A neutral O vacancy (next to 2 Nb) in Sr2NbTiO6 (P4/mmm) (30-atom cell, from the pure elements) was studied in LAK (remark: doubtful: it includes the strain energy of another functional's geometry), where its E_form equals 6.20 eV.

Sn3SSe5 (R3) was studied in GLLB-SC, where its electron effective mass equals 0.30 m₀.

The (110) surface of chalcopyrite CuAlS2 (I-42d) (7.5 Å film) was studied in DFT-PBE, where its ionisation energy equals 5.53 eV.

Within DFT (LDA), V2AlC MAX phase (P63/mmc) is found to have a DOS within ~0.4 eV of E_F of 0.554 states/eV per atom.